First-principles data

Formula; System; Method; Remark; Electron affinity [eV]
GeSb2SeTe3; ultrathin sheet, uniaxially strained by +2% along a shortest lattice vector, transverse dimensions unchanged; PBE0@PBE; doubtful; 4.95
GeBiSbTe4; sheet; DFT-r2SCAN; doubtful; 4.13
SnPtS4; sheet; DFT (LDA); -; 5.11
SnPtS3Se; ultrathin sheet; DFT-PBE; doubtful; 4.95
MoS2 (molybdenum sulfide); ultrathin sheet, +2.4% equibiaxial in-plane strain; BLYP; -; 4.68
ordered W0.5Mo0.5S2; ultrathin sheet; RPBE; -; 4.13
Bi2S3 (bismuth sulfide); ultrathin sheet, -1% equibiaxial in-plane strain; DFT-r2SCAN; -; 4.22
PbO; sheet; WC; -; 2.01
Mo3SSe3Te2; ultrathin sheet, -0.5% equibiaxial in-plane strain; DFT (LDA); doubtful; 3.90
WSeTe; ultrathin sheet; DFT-HSE06; doubtful; 3.68
GeSb2Se4; ultrathin sheet; DFT-PBE; doubtful; 4.84
AgBr (silver bromide); ultrathin sheet; DFT-HSE06; -; 4.17
Al6Te3SeS2; ultrathin sheet; HSE06@PBE; doubtful; 3.49
SbInSe2Te; sheet, +1% biaxial strain in its plane; DFT-PBEsol; doubtful; 5.08
HfTiAs2Br2; ultrathin sheet; DFT-PBE; doubtful; 3.84
GaSbBr6; ultrathin sheet, +6% equibiaxial in-plane strain; HSE06@PBE; -; 4.47
GaS (gallium sulfide); ultrathin sheet, uniaxial ΔL/L_0 = -1.5% along the in-plane direction orthogonal to a shortest lattice vector; DFT-PBE; -; 3.63
InI (indium iodide); ultrathin sheet, uniaxial ΔL/L_0 = +0.5% along the in-plane direction orthogonal to a shortest lattice vector; DFT-HSE06; -; 2.51
ordered In0.5Ga0.5S; ultrathin sheet, constrained to the InGaSe2 lattice; PBE0@PBE; -; 4.40
ZrPI; ultrathin sheet, +3% equibiaxial in-plane strain; HSE06@PBE; doubtful; 4.25
MoSe2; sheet, -1.5% biaxial strain in its plane; DFT-PBEsol; -; 3.78
ordered SnS0.5Se1.5; ultrathin sheet; DFT-PBE; -; 5.30
GeS2; ultrathin sheet, +1.6% equibiaxial in-plane strain; SCAN; -; 4.37
WMoSe4; sheet, +0.8% biaxial strain in its plane; DFT-PBE; -; 3.84
CrOBr; ultrathin sheet; DFT-r2SCAN; -; 4.67
CdI2 (cadmium iodide); ultrathin sheet; DFT-PBE; -; 3.94
Sb2S3; sheet; SCAN; -; 5.11
AgP2BiSe6; ultrathin sheet, +1.5% equibiaxial in-plane strain; revPBE+D3(BJ); -; 4.21
HfSn3Se6S2; ultrathin sheet, -1.5% equibiaxial in-plane strain; DFT-PBE; -; 5.53
ordered Mg0.5Cd0.5Cl2; ultrathin sheet, uniaxial ΔL/L_0 = +4% along the in-plane direction orthogonal to a shortest lattice vector; DFT-r2SCAN; -; 3.31
GaSbSeTe2; ultrathin sheet; DFT-PBEsol; doubtful; 4.58
CaGeBr5Cl; ultrathin sheet; DFT (LDA); -; 5.78